Simulation summary

AlB4O6N (space group F-43m) by hybrid DFT (HSE06) => calculated smallest direct band-gap energy E_g,dir 8.90 eV